{"formula": "intermetallic La4Ga3", "sg": "R-3m", "xc": "DFT-r2SCAN", "average net Bader charge per La atom [e]": 1.09, "average net Bader charge per Ga atom [e]": -1.46}
{"formula": "ZrTiCS", "sg": "P-6m2", "xc": "DFT-r2SCAN", "average net Bader charge per Zr atom [e]": 1.79, "average net Bader charge per Ti atom [e]": 1.67, "average net Bader charge per C atom [e]": -2.11, "average net Bader charge per S atom [e]": -1.35}
{"formula": "Cs4GeS4", "sg": "P42/nmc", "xc": "r²SCAN+rVV10", "average net Bader charge per Cs atom [e]": 0.80, "average net Bader charge per Ge atom [e]": 1.39, "average net Bader charge per S atom [e]": -1.14}
{"formula": "NaHgAuS2", "sg": "Pccm", "xc": "r²SCAN+rVV10", "average net Bader charge per Na atom [e]": 0.86, "average net Bader charge per Hg atom [e]": 0.60, "average net Bader charge per Au atom [e]": -0.09, "average net Bader charge per S atom [e]": -0.68}
{"formula": "RbTl2Br4", "sg": "P2/m", "xc": "r²SCAN+rVV10", "average net Bader charge per Rb atom [e]": 0.85, "average net Bader charge per Tl atom [e]": 0.79, "average net Bader charge per Br atom [e]": -0.61}
{"formula": "CsNa4Cu3F12 (cesium sodium copper fluoride)", "sg": "Im-3", "xc": "DFT-r2SCAN", "average net Bader charge per Cs atom [e]": 0.91, "average net Bader charge per Na atom [e]": 0.90, "average net Bader charge per Cu atom [e]": 1.43, "average net Bader charge per F atom [e]": -0.74}
{"formula": "Cs2Dy2Se3S", "sg": "P3m1", "xc": "r²SCAN+rVV10", "average net Bader charge per Cs atom [e]": 0.77, "average net Bader charge per Dy atom [e]": 1.92, "average net Bader charge per Se atom [e]": -1.33, "average net Bader charge per S atom [e]": -1.39}
{"formula": "BiScNbO6", "sg": "P42nm", "xc": "DFT-r2SCAN", "average net Bader charge per Bi atom [e]": 2.28, "average net Bader charge per Sc atom [e]": 2.15, "average net Bader charge per Nb atom [e]": 2.88, "average net Bader charge per O atom [e]": -1.22}